Simulation summary

formula & space group & case & method & mean distance from Al to 3 O neighbours (for the defect's Al) [Å] \\
\hline
cubic Y2O3 & Ia-3 & Al on Y's site next to Ge on Y's site, charge -1, C1 symmetry & HSE06 at r²SCAN's lattice & 1.827 \\